Simulation summary

Q: What does N12 give for Ca4ZnPb2 (R-3m)?
A: The theoretical energy gap is 0.00 eV.